protolytic elimination of CH4 from Si(CH3)(NH2)3 + NH3 to form Si(NH2)4 in the gas phase; transition-state theory with Eckart tunneling on ωB97M-V//ωB97X-D3(BJ) (remark: this method missed its lab check on rates); base-10 logarithm of the limiting high-pressure rate constant k_∞ in cm³ molecule⁻¹ s⁻¹ at 100 °C -39.2; base-10 logarithm of the limiting high-pressure rate constant k_∞ in cm³ molecule⁻¹ s⁻¹ at 200 °C -34.0; base-10 logarithm of the limiting high-pressure rate constant k_∞ in cm³ molecule⁻¹ s⁻¹ at 300 °C -30.5; base-10 logarithm of the limiting high-pressure rate constant k_∞ in cm³ molecule⁻¹ s⁻¹ at 400 °C -28.1
gas-phase protolysis SiH3N(CH3)2 + (CH3)3CNH2 → SiH2(N(CH3)2)(NHC(CH3)3) + H2; transition-state theory with Eckart tunneling on r2SCAN-D4//ωB97X-D3(BJ) (remark: the same calculation in ωB97M-V missed its lab check on rates); base-10 logarithm of the limiting high-pressure rate constant k_∞ in cm³ molecule⁻¹ s⁻¹ at 100 °C -32.5; base-10 logarithm of the limiting high-pressure rate constant k_∞ in cm³ molecule⁻¹ s⁻¹ at 200 °C -29.2; base-10 logarithm of the limiting high-pressure rate constant k_∞ in cm³ molecule⁻¹ s⁻¹ at 300 °C -27.0; base-10 logarithm of the limiting high-pressure rate constant k_∞ in cm³ molecule⁻¹ s⁻¹ at 400 °C -25.4
the gas-phase ligand exchange PtH(CH3)(CO)2 + BH3 → PtH2(CO)2 + BH2CH3; transition-state theory with Eckart tunneling on PBE0-D3(BJ)//ωB97X-D3(BJ) (remark: not checked against measurements; overstated, as the saddle lies below the reactants); base-10 logarithm of the limiting high-pressure rate constant k_∞ in cm³ molecule⁻¹ s⁻¹ at 100 °C -13.0; base-10 logarithm of the limiting high-pressure rate constant k_∞ in cm³ molecule⁻¹ s⁻¹ at 200 °C -13.1; base-10 logarithm of the limiting high-pressure rate constant k_∞ in cm³ molecule⁻¹ s⁻¹ at 300 °C -13.2; base-10 logarithm of the limiting high-pressure rate constant k_∞ in cm³ molecule⁻¹ s⁻¹ at 400 °C -13.2
gas-phase abstraction Co(EtCp)2 + H → Co(cyclo[C(CH2CH2)CHCHCHCH])(EtCp) + H2; transition-state theory with Eckart tunneling on r2SCAN-D4//ωB97X-D3(BJ) (remark: not checked against measurements); base-10 logarithm of the limiting high-pressure rate constant k_∞ in cm³ molecule⁻¹ s⁻¹ at 100 °C -12.1; base-10 logarithm of the limiting high-pressure rate constant k_∞ in cm³ molecule⁻¹ s⁻¹ at 200 °C -11.8; base-10 logarithm of the limiting high-pressure rate constant k_∞ in cm³ molecule⁻¹ s⁻¹ at 300 °C -11.6; base-10 logarithm of the limiting high-pressure rate constant k_∞ in cm³ molecule⁻¹ s⁻¹ at 400 °C -11.4